Calculated properties

[PBEsol] Nb2MnCu9 (P4/mmm) (remark: not the ground state): enthalpy of formation = 0.28 eV atom⁻¹
[LAK] trigonal Ag₇Al₂ (P3̄m1, No. 164) (remark: doubtful: it includes the strain energy of another functional's geometry): enthalpy of formation = 0.12 eV atom⁻¹
[rev-vdW-DF2] Hf2SnSe3Te3 (P3m1): enthalpy of formation = -0.80 eV atom⁻¹
[r2SCAN+rVV10] rhombohedral BiFeGa₂O₆ (R3, No. 146) (remark: not the ground state): enthalpy of formation = -1.74 eV atom⁻¹
[MS-B86bl] hexagonal AsBaNa (P6̄2m, No. 189): enthalpy of formation = -0.91 eV atom⁻¹
[LAK] orthorhombic B₃InN₂Sb₂ (Pmm2, No. 25) (remark: doubtful: it includes the strain energy of another functional's geometry): enthalpy of formation = 0.86 eV atom⁻¹
[MACE-MPA-0 (machine-learned potential)] kotulskite (palladium monotelluride) (P6₃/mmc, No. 194): enthalpy of formation = -0.38 eV atom⁻¹ [lab value: formation enthalpy -9 kcal/mol (298 K)]
[vdW-DF3-opt2] tetragonal N₄NbZr₄ (I4/m, No. 87) (remark: doubtful: it includes the strain energy of another functional's geometry): enthalpy of formation = -1.73 eV atom⁻¹
[LDA] Ta2W3Mo2 (R-3m): enthalpy of formation = -0.13 eV atom⁻¹
[RPA@r2SCAN] 1T-silicon ditelluride: enthalpy of formation = 0.04 eV atom⁻¹
[r²SCAN] trigonal N₂NbSc (P3m1, No. 156): enthalpy of formation = -1.67 eV atom⁻¹
[HSE06] monoclinic ordered Ge₀.₅Si₂.₅C (Pm, No. 6) (remark: doubtful: it includes the strain energy of another functional's geometry): enthalpy of formation = 0.38 eV atom⁻¹
[PET-OMat-S (machine-learned potential)] LaNiRuGe2 (P4/nmm): enthalpy of formation = -0.67 eV atom⁻¹
[PBEsol] BaZrSe3 (I4/mcm): enthalpy of formation = -1.65 eV atom⁻¹
[PBEsol] orthorhombic Ca₂MgO₃ (Immm, No. 71): enthalpy of formation = -2.87 eV atom⁻¹
[SG4] Pd5CuCd4 (P4/mmm) (remark: doubtful: it includes the strain energy of another functional's geometry): enthalpy of formation = -0.35 eV atom⁻¹
[PET-MAD-S 1.6 (machine-learned potential)] orthorhombic AlNbRu (Amm2, No. 38): enthalpy of formation = -0.41 eV atom⁻¹
[MACE-MPA-0 (machine-learned potential)] rhombohedral CHfN₄V₄ (R3m, No. 160): enthalpy of formation = -1.06 eV atom⁻¹
[PBEsol] orthorhombic BrF₂I₃Rb₂ (Amm2, No. 38), Amm2-ordered, unlike-pair fraction 0%: enthalpy of formation = -1.45 eV atom⁻¹
[HSE06] hexagonal As₂Sb₂TaZr₃ (P6̄m2, No. 187) (remark: doubtful: it includes the strain energy of another functional's geometry): enthalpy of formation = -0.91 eV atom⁻¹
[LDA] rhombohedral calcium hafnate (R3̄, No. 148) (remark: doubtful: it includes the strain energy of another functional's geometry): enthalpy of formation = -3.70 eV atom⁻¹ [lab value: CaHfO3 (Pnma): formation enthalpy -433 kcal/mol (298 K)]
[rVV10] beta-indium monoselenide (P6₃/mmc, No. 194), relaxed from P63/mmc: enthalpy of formation = -0.48 eV atom⁻¹ [lab value: InSe (rhombohedral, R3m): formation enthalpy -118 kJ/mol (298 K)]
[PBEsol] tetragonal O₆SeY₂ (I4̄2m, No. 121): enthalpy of formation = -2.36 eV atom⁻¹
[PBEsol] cubic Mo₆PdRh (Pm3̄, No. 200): enthalpy of formation = 0.03 eV atom⁻¹